Computed values

## Al1 In4 P1 Sb4(100) slab (space group Imm2, no. 44), 4.4 Å film
HISS results
remark: doubtful: this k-mesh is coarse for a metal
conduction band minimum below the vacuum level: 3.60 eV

## TeO3 (space group C2/m), sheet, 2 layers
r²SCAN+D3(BJ) results
conduction band minimum below the vacuum level: 6.42 eV